Simulation summary

According to GGA-PBEsol, Ta₄₈Si₁₂N₄₀ in the amorphous state (melt-quenched) (remark: a learned potential made the glass) has a mass density (ρ_m) of 12.1 g/cm^3.
At the r2SCAN-D4//ωB97X-D3(BJ) level, the gas-phase dissociative ionization e⁻ + InCl2(NC4H8) → InCl(NC4H8) + Cl⁺ + 2 e⁻ (ligand: pyrrolidino) (remark: not checked against measurements) shows a thermodynamic threshold energy at 0 K of 16.52 eV.
At the HSE06 on r2SCAN geometries level, an O atom (bonded to 1 In, 1 Ga and 2 Zn; 3.82 Å from the defect) at interstitial H (charge -1; as H on metal; nearest metals In at 1.8 Å, In at 2.0 Å, In at 3.3 Å, Zn at 3.4 Å and Ga at 3.4 Å) in low-density amorphous InGaZnO₄ (5.53 g/cm³) (remark: such values missed their lab check; a learned potential made the glass; usually not the lowest form at this charge; the sign means little, as η is near 1) shows a ¹⁷O NMR quadrupolar coupling parameter C_Q of -2.88 MHz.
At the CCSD(T)//PBE0-D3(BJ) level, the gas-phase reaction WBr5 + SiH4 → WHBr4 + SiH3Br (remark: not checked against measurements; spin-orbit coupling is treated only roughly) shows a one-step activation enthalpy at 298 K relative to the separated reactants of 57.9 kJ/mol.
According to rev-vdW-DF2, the reaction MoCl4* + Si* → MoCl3* + SiCl* on Si-terminated hexagonal MoSi2(10-11) (remark: this method missed its lab check; the surface itself rearranges) has an activation energy relative to the separately adsorbed reactants of 0.35 eV.
According to HSE06 on r2SCAN geometries, a Zn atom (bonded to 4 O; 3.44 Å from the defect) at an O vacancy holding two H (charge 0; as two H on metals; the missing O was bonded to 3 In and 1 Zn; nearest metals In at 2.1 Å, Zn at 2.3 Å, In at 2.5 Å, In at 2.6 Å and Zn at 3.4 Å) in amorphous In-Ga-Zn oxide (In:Ga:Zn = 1:1:2) (remark: such values missed their lab check; a learned potential made the glass; includes a lasting rearrangement of the glass) has a ⁶⁷Zn NMR quadrupolar coupling parameter C_Q of -17.1 MHz.
At the GGA-PBEsol level, the band of the antisymmetric C-H stretch of CH3 bonded to N (mixed with the C-H stretch of CH3 bonded to N; the lower in wavenumber of 2 such; 5 modes per cell) at the reacting site after the step N-H* + Hf(NMe2)4 → N-Hf(NMe2)3* + HNMe2 on (101̄0) surface of AlN with one NH₂ group bonded to each outermost aluminum and one hydrogen atom to each outermost nitrogen (0.9 nm² cell) (remark: not checked against measurements; the product may have lower forms) shows an IR intensity per cell with the field normal to the surface of 84 km/mol.
According to transition-state theory on r2SCAN+rVV10, (cyclopentadienyl)tris(dimethylamido)hafnium adsorbed on O-covered TiN(111) (1 ML O in the sites the next N layer would occupy), 1/3 of the O carrying H (0.93 nm² cell) (remark: not checked against measurements; crowded by its periodic images) has a k_B T² d ln k_des/dT for molecular desorption at 250 °C of 1.44 eV, a log10(ν_des / s⁻¹) for desorption of the intact molecule at 250 °C of 21.3, a log10 of the molecular desorption rate constant in s⁻¹ at 150 °C of 4.1, a log10 of the molecular desorption rate constant in s⁻¹ at 250 °C of 7.4, a log10 of the molecular desorption rate constant in s⁻¹ at 350 °C of 9.7 and a log10 of the molecular desorption rate constant in s⁻¹ at 450 °C of 11.3.
At the r2SCAN + T-matrix and Boltzmann transport level, Na on Si's site in 3C-SiC [F-43m] (neutral, 3 unpaired electrons) (remark: this method missed its lab check; leaves out scattering by the defect's spin or reorientation; may not be converged in the phonon mesh; the change in the bonds probably reaches beyond the atoms calculated) shows a κ_ph (T = 300 K, n_def = 1 × 10¹⁷ cm⁻³) of 503 W/(m K), a 300 K lattice thermal conductivity at a defect density of 1E18 cm-3 of 484 W/(m K), a lattice thermal conductivity at 300 K for a defect concentration of 1 × 10¹⁹ cm⁻³ of 396 W/(m K) and a lattice thermal conductivity κ_L (300 K, 1e20 defects/cm³) of 223 W/(m K).
According to r2SCAN with HSE06 band edges, a B atom occupying an O lattice site in tungsten trioxide [P2₁/c, No. 14] (on the 4e site with 2 W neighbours at a mean 1.91 Å, in the growth that favours it most, with chemical potentials relative to the elements of -2.89 eV for B and -2.3 eV for O) (remark: a lower state may be missing; an unsure finite-size correction; not checked against measurements) has an E_form at the VBM (q = +5) of -11.51 eV and a midgap formation energy of -3.74 eV.
According to HSE06 on r2SCAN+rVV10 geometries, antipolar orthorhombic Pbca HfO₂ with 6.25% uncompensated O vacancies on the O sites (stress-free, Hf32O60 cell) (remark: not checked against measurements) has a total energy difference with respect to the polar Pca2_1 polymorph of -13.3 meV per formula unit.
At the RPBE//rev-vdW-DF2 level, the TaF₅ + AlH₃ → AlH₃F + TaF₄ reaction with all species adsorbed on Al-terminated Al₃Ta(110) shows an activation energy relative to the separately adsorbed reactants of 0.34 eV.